Simulation summary

Within PBE, InAlN2 (R3m) (-1.5% biaxial strain in the (0001) plane) is found to have an electron effective mass of 0.14 m0.